| Crystal | Symmetry | Case | Functional | Remark | Formation energy [eV per atom] | expt. |
|---|---|---|---|---|---|---|
| SrCrO4 | Imma | - | r2SCAN | - | -2.4 | SrCrO4 (monoclinic, P21/c): formation enthalpy = -2.479 eV/atom |
| Ni₂CuAg₅Al₂ | Pm | - | MACE-MPA-0 (machine-learned potential) | - | 0.1 | - |
| BaScTe3 | C2/m | - | r2SCAN | doubtful: it relaxed to a cell whose proportions differ from the given one's by over 8% | -1.5 | - |
| ordered Al₀.₇₅Ga₀.₂₅Te₀.₂₅Se₀.₂₅S₀.₅ | Pm | - | r2SCAN | - | -0.7 | - |
| VGe2 | P6222 | - | PET-OMat-S (machine-learned potential) | - | -0.2 | - |
| Au2Ag6Sb | Immm | - | HSE06 | doubtful: it includes the strain energy of another functional's geometry | 0.0 | - |
| SrPt3Si2 | P63/mmc | - | SCAN+rVV10 | doubtful: it includes the strain energy of another functional's geometry | -1.0 | - |
| Pd₁₃Sn₂ | P-1 | - | HSE06 | doubtful: it includes the strain energy of another functional's geometry | -0.4 | - |
| PbSn₂S₂Se | Cmc2₁ | - | PET-MAD-S 1.6 (machine-learned potential) | - | -0.5 | - |
| Mg2LaCd3 | Amm2 | - | TM | - | -0.1 | - |
| Mg₃PdAl₃Ge₂ | P-62m | - | r2SCAN | - | -0.4 | - |
| Sn₂PtS₆ | C2/m | two-dimensional (2D) nanosheet, 1L | r2SCAN+D3(BJ)-ATM | doubtful: it includes the strain energy of another functional's geometry | -0.5 | - |
| CrMoCN | P-3m1 | - | PBEsol | - | -0.4 | - |
| FrLuS₂ | P6₃/mmc | - | r2SCAN | - | -2.1 | - |
| Bi4SeTe5 | C2/m | - | SevenNet-0 (machine-learned potential) | - | -0.3 | - |
| Ta₂VSi₂ | P4/mbm | - | N12 | - | -0.7 | - |
| Mg₂Sc₂Ir₄B | I4/mmm | - | r2SCAN+SOC | doubtful: it includes the strain energy of another functional's geometry | -0.7 | - |
| TiIrZn2 | P21/m | - | PET-MAD-S 1.6 (machine-learned potential) | - | -0.5 | - |
| K₂SiH₆ | P-3m1 | - | MS1 | doubtful: it includes the strain energy of another functional's geometry | -0.3 | - |
| Y₅S₆ | C2/m | - | MS1 | doubtful: it includes the strain energy of another functional's geometry | -2.2 | - |
| MnPdTe2 | R3m | sheet, 1 layer | rVV10 | - | 0.0 | - |
| La₂AsTe | R-3m | - | PBEsol | - | -1.6 | - |
| Ga₂Al₂NP₃ | R3m | - | HSE06 | - | -0.5 | - |
| SrCa₃Pt | Pm-3m | - | PBEsol | - | -0.4 | - |
| ordered Mg₀.₂₅Hg₀.₂₅Zn₀.₅Se₀.₇₅S₀.₂₅ | Cm | - | PBEsol | - | -0.7 | - |
| Ag2La4HgSn | Pmmm | - | r2SCAN | - | -0.5 | - |
| Ta₃TeS | Cmcm | - | r2SCAN+D3(BJ) | - | -0.5 | - |
| Ca3Ni7Si2 | R-3m | - | optB86b-vdW | doubtful: it includes the strain energy of another functional's geometry | -0.4 | - |
| Hf₂TiSe₂Te₄ | C2/m | - | MACE-MPA-0 (machine-learned potential) | doubtful: it includes the strain energy of another functional's geometry | -1.0 | - |
| KHI2 | I4/mcm | - | PBEsol | - | -0.9 | - |
| Pb₃Sn₂Se₂Te₃ | R3m | - | HSE06 | - | -0.4 | - |
| Au₂GaSn₂ | Cmc2₁ | - | PBEsol | - | -0.1 | - |